Calculated properties

* CuNi2Mo in P4/mmm, #123: DFT (LDA) (remark: doubtful: it includes the strain energy of another functional's geometry) formation energy from the elements 0.00 eV atom⁻¹
* C18H8N4Te2 in C2/m, #12: rVV10 calculated bandgap energy 0.00 eV
* Zn4MgSSe4 in I-4m2, #119: GAM formation energy from the elements -0.61 eV atom⁻¹
* MgZrS2 in P63/mmc: SOGGA11 stiffness matrix element C33 197.1 GPa, stiffness matrix element C44 69.25 GPa, Poisson's ratio from the Hill-averaged bulk and shear moduli 0.244, aggregate compressional wave velocity V_P 6.625 km/s, v_t (polycrystal) 3.856 km/s, θ_D^el 489.4 K
* W5NbTa2 in Cmmm, #65: r2SCAN+SOC atomic volume 16.5 Å3/atom
* L12 Pt3Ag in Pm-3m: WC (remark: doubtful) density of states within about 0.2 eV of the Fermi energy 0.947 states/eV per atom
* TlH2N in P21/m, +0.5% biaxial strain in the (001) plane: rev-vdW-DF2 hole eff. mass (directional harmonic avg.) 0.856 m₀, energy relative to the unstrained structure -0.027 meV per atom, avg. in-plane stress (+ = tension) 0.150 GPa
* Co6TiGe5 in Cmmm, #65: PBEsol+DMFT maximum dynamically screened moment of a d shell in the paramagnetic state 0.363 μ_B, largest instantaneous d-shell moment m_inst 1.581 μ_B, quasiparticle mass enhancement factor m*/m_b 1.590